Computed values

ScIrSn (10-10) surface (space group P-62m), 19.5 Å thin film
functional: DFT-PBEsol
density of states N(E) averaged over approximately E_F ± 0.2 eV: 0.560 states/eV per atom

Zr2TiCu, (110) surface slab, thickness ≈ 11 Å, Ag substituted for the outermost Cu
functional: DFT-r2SCAN
density of states N(E) averaged over approximately E_F ± 0.2 eV: 1.068 states/eV per atom

MnPt2Ni9, (0001) film, about 12 Å thick ({111} on the underlying cubic axes), with Pd for the outermost Ni
functional: DFT-PBEsol
remark: doubtful
density of states N(E) averaged over approximately E_F ± 0.2 eV: 1.295 states/eV per atom

TiPt4 (100) surface (space group Imma), 7.9 Å thin film
functional: DFT-r2SCAN
density of states N(E) averaged over approximately E_F ± 0.2 eV: 0.723 states/eV per atom

Zr2ZnAl (100) surface (space group I4/mmm), 8.6 Å thin film
functional: TASK
density of states N(E) averaged over approximately E_F ± 0.2 eV: 0.829 states/eV per atom

Fe2Sb3 (10-11) surface (space group R-3c), 10.4 Å thin film
functional: HISS
density of states N(E) averaged over approximately E_F ± 0.2 eV: 0.221 states/eV per atom
spin polarisation in the vicinity of the Fermi level: 29.10 %
largest on-site spin moment: 2.946 μB

Fr2TaCl6 (111) surface (space group Fm-3m), 12.0 Å thin film
functional: DFT-PBEsol
density of states N(E) averaged over approximately E_F ± 0.2 eV: 1.272 states/eV per atom

ordered Sr1.5Ca0.5Zn (space group P4/mmm)
functional: HSE12s
density of states N(E) averaged over approximately E_F ± 0.2 eV: 0.753 states/eV per atom

FeIr3Ga2 (101) surface (space group P4/mmm), 11.4 Å thin film
functional: DFT-r2SCAN
density of states N(E) averaged over approximately E_F ± 0.2 eV: 0.398 states/eV per atom
spin polarisation in the vicinity of the Fermi level: -14.00 %
largest on-site spin moment: 3.355 μB

ZrTa2WC4, (11-20) surface slab, thickness ≈ 8 Å, Hf substituted for the outermost Ta
functional: DFT-PBEsol
density of states N(E) averaged over approximately E_F ± 0.2 eV: 0.403 states/eV per atom

ZrSnS2Te2 (space group Pm)
functional: HSEsol
density of states N(E) averaged over approximately E_F ± 0.2 eV: 0.218 states/eV per atom

ordered HfAs0.5P0.5 (11-20) surface (space group R3m), 5.5 Å thin film
functional: r²SCAN+SOC
density of states N(E) averaged over approximately E_F ± 0.2 eV: 0.419 states/eV per atom

Ti4Mo3, (10-11) surface slab, ~11 Å slab cut parallel to {433} of the cubic parent structure, with Nb occupying the outermost Ti sites
functional: DFT-PBEsol
density of states N(E) averaged over approximately E_F ± 0.2 eV: 1.535 states/eV per atom

BaPdZnAl (11-20) surface (space group R3m), 10.9 Å thin film
functional: DFT-PBEsol
density of states N(E) averaged over approximately E_F ± 0.2 eV: 0.695 states/eV per atom

CaPtP (space group P63/mmc), (11-20) surface, 4.0 Å film
functional: DFT-r2SCAN
density of states N(E) averaged over approximately E_F ± 0.2 eV: 0.746 states/eV per atom

Y3Pd2Zn (space group P-3m1), (10-10) surface, 4.3 Å film
functional: AM05
density of states N(E) averaged over approximately E_F ± 0.2 eV: 0.859 states/eV per atom

MoIr5 (010) surface (space group C2/m), 7.7 Å thin film
functional: r²SCAN+SOC
density of states N(E) averaged over approximately E_F ± 0.2 eV: 1.028 states/eV per atom

CaIrInGa2Al (001) surface (space group Pmma), 14.2 Å thin film
functional: DFT-r2SCAN
density of states N(E) averaged over approximately E_F ± 0.2 eV: 0.393 states/eV per atom

BaAu2Sn2 (100) surface (space group P4/nmm), 7.1 Å thin film
functional: DFT-r2SCAN
remark: doubtful
density of states N(E) averaged over approximately E_F ± 0.2 eV: 0.632 states/eV per atom

Zr2TiNbN4 (110) surface (space group P4mm), 4.4 Å thin film
functional: DFT-HSE06
density of states N(E) averaged over approximately E_F ± 0.2 eV: 0.475 states/eV per atom

Sc3NiAl5 (10-10) surface (space group P-62m), 11.6 Å thin film
functional: SG4
density of states N(E) averaged over approximately E_F ± 0.2 eV: 0.681 states/eV per atom

YAgCuIn (space group F-43m), (110) surface, 9.5 Å film
functional: DFT-r2SCAN
density of states N(E) averaged over approximately E_F ± 0.2 eV: 0.540 states/eV per atom

VB (vanadium monoboride) (space group Pnma)
functional: DFT-HSE06
density of states N(E) averaged over approximately E_F ± 0.2 eV: 0.195 states/eV per atom

BaPdAgZn, (11-20) film, about 9 Å thick, with Au for the outermost Ag
functional: mBEEF
density of states N(E) averaged over approximately E_F ± 0.2 eV: 0.353 states/eV per atom